compound; space group; system; functional; remark; result; expt.
monoclinic TiRh2Al3; Pm; -; PET-MAD-S 1.6 (machine-learned potential); -; lowest optical phonon at the zone centre (negative if imaginary) 87.59 cm⁻¹; -
HfSb2; I4/mcm; -; r²SCAN; doubtful; "resistivity from phonons at 300 K (in the basal plane) 68.93 μΩ cm; resistivity from phonons at 300 K (along c) 67.28 μΩ cm; electron-phonon coupling constant λ 0.151; electrons' mean free path at 300 K 15.08 nm"; -
trigonal In2AlN3; P-3m1; +0.8% biaxial strain in the (0001) plane; PET-MAD-S 1.6 (machine-learned potential); -; volume 11.3 Å³ per atom; -
hexagonal Hf3Rh3Ni2B; P-62m; -; GGA-PBEsol; -; bulk modulus 218 GPa; -
Mg2ScSn; P4/mmm; +2.4% biaxial strain in the (001) plane; WC; without LO-TO splitting; highest zone-center phonon 268 cm⁻¹; -
LuPdCuSn; F-43m; on the lattice of ScPdCuSn; HSE12s; -; theoretical band gap 0.00 eV; -
rhombohedral ordered In0.5Al1.5O3; R-3; -; GGA-PBEsol; -; static dielectric constant 10.5; -
ZrNiCuSi2; I-4m2; -; HSE; -; "elastic constant C33 285.2 GPa; elastic constant C44 111.8 GPa; Poisson's ratio (Hill average) 0.264; longitudinal speed of sound in a polycrystal 6.772 km/s; transverse speed of sound in a polycrystal 3.836 km/s; elastic Debye temperature 528.7 K"; -
trigonal Ra2ZnF6; P-3m1; -; r²SCAN; -; "density 7.514 g/cm³; mean distance to the nearest neighbour 2.219 Å; lattice constant a 5.882 Å; lattice constant c 4.657 Å; mean distance from the Ra site to its 12 nearest neighbours 2.905 Å"; -
monoclinic Si; C2/m; at 1 GPa; r²SCAN; -; "lattice constant a 13.77 Å; lattice constant b 3.832 Å; lattice constant c 6.313 Å; density 2.256 g/cm³; mean distance to the nearest neighbour 2.330 Å; shortest distance from Si to its first shell of neighbours 2.309 Å"; Si (diamond structure, Fd-3m) at ambient pressure: density 2.35 g/cm³
hexagonal In3N2As; P63mc; -; sX-LDA; -; theoretical band gap 0.00 eV; -
rhombohedral BaCaBiSbO6; R3; -; GGA-PBEsol; without LO-TO splitting; highest zone-center phonon 644 cm⁻¹; -
ZrGe2O6; P-31m; -; revPBE0; -; theoretical smallest direct gap 6.318 eV; -
orthorhombic PbGe3Si; Imm2; on the lattice of SnGe3Si; r²SCAN+rVV10; -; density of states within about 0.2 eV of the Fermi level 0.048 states/eV per atom; -
tetragonal OsGaIn; I4mm; -; WC; doubtful: it includes the strain energy of another functional's geometry; formation energy 0.17 eV per atom; -
ZnIr2Sn2; P-3m1; on the lattice of MgIr2Sn2; LDA+SOC; -; density of states within about 0.2 eV of the Fermi level 0.508 states/eV per atom; -